Simulation summary

We ran r²SCAN+rVV10//rev-vdW-DF2 on the surface reaction SiH3SiH2(a) → SiH3(a) + SiH2(a) on ZrSi2(021) terminated by Si (cell with c < a < b) (remark: not checked against measurements) and found that its reaction energy with each species adsorbed separately is -0.89 eV.

When the reaction MoO2(acac)2(g) + 4/3 AlH3(N(CH3)3)(g) → Mo(s) + 4/3 AlH2(acac)(g) + 4/3 N(CH3)3(g) + 10/3 CO(g) + 3 H2(g) (acac: acetylacetonate) is calculated with CCSD(T) with measured sublimation enthalpies, the reaction enthalpy at 298 K is 1.87 eV.